First-principles data

We ran r²SCAN on substitutional Ni on the Ru sublattice at the Σ7 (321)/[-111] STGB in CsCl-type RuAl (substituting on the most compressed Ru site, one solute atom per 1.00 nm²) (remark: not checked against measurements) and found that its segregation energy from a substitutional site in bulk RuAl (negative if bound) is -0.52 eV.
When W substituting for Ru at the coincidence interface of RuAl(110) with N-terminated TiN(111) (substituting for Ru 0.6 Å from the interface plane, one solute atom per 1.64 nm², matched at 13:21 surface cells, rotated by 11.3°, TiN strained by 1.7% and -1.2%) is calculated with r²SCAN (remark: not checked against measurements; an idealized interface, with no sites tried inside the TiN), the segregation energy from a substitutional site in bulk RuAl (negative if bound) is -1.21 eV.
We ran r²SCAN on Co substituting for Al at the coincidence interface of RuAl(110) with Ta-terminated WC-type TaN(0001) (substituting on the most open Al site, one solute atom per 1.51 nm², matched at 6:10 surface cells, rotated by 24.7°, TaN strained by 1.6% and -0.5%) (remark: not checked against measurements; an idealized interface, with no sites tried inside the TaN) and found that its segregation energy from a substitutional site in bulk RuAl (negative if bound) is -0.16 eV.